PBEsol ΔSCF on HSE06 geometries run on SiO2 on Si(001) (model 2), O atom (bonded to 2 Si at 1.61 to 1.62 Å with an angle of 124°; 5.0 Å into the amorphous SiO2 from the interface) in a stack (remark: atoms' shifts narrowly missed their lab check; one small model of the interface) finished: oxygen 1s binding energy minus its average over the interior of the amorphous SiO2 layer = -0.05 eV, initial-state shift ΔE_B of the O 1s level relative to its mean in the interior of the amorphous SiO2 = -0.08 eV, O 1s final-state shift vs. the mean BE inside the a-SiO2 layer = 0.03 eV